Calculated properties

Task: estimate the G0W0@ωB97X-D3(BJ)//ωB97X-D3(BJ) result for gaseous MoF (name: molybdenum monofluoride) (remark: not checked against measurements).
Answer: binding energy of occupied level 7 (counted from the highest, with levels of like energy grouped) 34.0 eV